Calculated properties

crystal & symmetry & system & method & result \\
\hline
rock-salt NbC & Fm-3m & La substituting for Nb, 1 in 27 & r²SCAN & lattice parameter a 4.517 Å; average bond length at the dopant site (6 nearest neighbors) 2.422 Å; ΔV$_{atom}$/V$_{atom}$ 2.359 % \\
AlLu$_{2}$O$_{6}$Sc & R3, No. 146 & Pb dopant on a Sc site (Pb$_{Sc}$), 1 in 4 & HSE06 & lattice parameter a 5.362 Å; lattice parameter c 15.63 Å; average bond length at the dopant site (6 nearest neighbors) 2.298 Å; ΔV$_{atom}$/V$_{atom}$ 1.899 % \\
La3Pd4Ge4 & C2/m & Si substituting for Ge (5-fold site), 1 in 12 & PBEsol & lattice parameter a 5.990 Å; unit cell dimension b 25.12 Å; lattice parameter c 4.148 Å; average bond length at the dopant site (5 nearest neighbors) 2.443 Å; ΔV$_{atom}$/V$_{atom}$ -0.317 % \\
Al$_{3}$As$_{5}$Ga$_{3}$P & Pmm2, No. 25 & - & PBEsol & lattice parameter a 3.984 Å; unit cell dimension b 11.96 Å; lattice parameter c 5.617 Å \\
O$_{3}$ScY & Imma, No. 74 & Ba dopant on an Y site (Ba$_{Y}$), 25% Ba & r²SCAN & lattice parameter a 5.673 Å; unit cell dimension b 8.159 Å; lattice parameter c 5.611 Å; average bond length at the dopant site (5 nearest neighbors) 2.591 Å; ΔV$_{atom}$/V$_{atom}$ 3.822 % \\
BaHO$_{2}$V & Pmmm, No. 47 & N dopant on an O site (N$_{O}$), 1 in 12 & PBEsol & lattice parameter a 3.917 Å; unit cell dimension b 3.918 Å; lattice parameter c 3.933 Å; average bond length at the dopant site (2 nearest neighbors) 1.854 Å; ΔV$_{atom}$/V$_{atom}$ 0.038 % \\
C$_{4}$GaTi$_{8}$ & C2/m, No. 12 & Ta dopant on a Ti site (Ta$_{Ti}$) (site 2 of 2), 1 in 16 & r²SCAN & lattice parameter a 14.96 Å; unit cell dimension b 3.110 Å; lattice parameter c 10.54 Å; average bond length at the dopant site (3 nearest neighbors) 2.138 Å; ΔV$_{atom}$/V$_{atom}$ 0.102 % \\
HfS$_{4}$W & P2$_{1}$, No. 4 & - & PBEsol & lattice parameter a 5.701 Å; unit cell dimension b 6.247 Å; lattice parameter c 5.898 Å; mass density 7.835 g/cm3; mean nearest-neighbour distance 2.446 Å; angle β between the conventional lattice vectors a and c 98.11 ° \\
CCrMoN & P3m1, No. 156 & - & r²SCAN & lattice parameter a 2.800 Å; lattice parameter c 10.82 Å; mass density 7.865 g/cm3; mean nearest-neighbour distance 2.082 Å; shortest interatomic contact 2.043 Å \\
double perovskite Ba$_{2}$DyNbO$_{6}$ & - & Mo dopant on a Nb site (Mo$_{Nb}$), 1 in 4 & PBEsol & lattice parameter a 8.397 Å; average bond length at the dopant site (6 nearest neighbors) 1.960 Å; ΔV$_{atom}$/V$_{atom}$ -0.558 % \\
HgS$_{5}$Se$_{2}$Zn$_{6}$ & Cm, No. 8 & N dopant on a S site (N$_{S}$) (site 1 of 5), 1 in 15 & r²SCAN & lattice parameter a 6.668 Å; unit cell dimension b 3.850 Å; lattice parameter c 22.69 Å; average bond length at the dopant site (4 nearest neighbors) 1.967 Å; ΔV$_{atom}$/V$_{atom}$ -2.550 % \\
InPd$_{2}$Sb & P$\bar{6}$m2, No. 187 & Ga dopant on a Sb site (Ga$_{Sb}$), 1 in 8 & r²SCAN & lattice parameter a 4.078 Å; lattice parameter c 5.561 Å; average bond length at the dopant site (6 nearest neighbors) 2.664 Å; ΔV$_{atom}$/V$_{atom}$ -1.004 % \\